{"formula": "Ba2Co2O5", "sg": "Cc", "xc": "r2SCAN", "atomic volume [Å3/atom]": 15}
{"formula": "Co1 Ni1 O2", "sg": "R-3m, #166", "xc": "r2SCAN", "magnetic moment [Bohr magnetons per atom]": 0.2}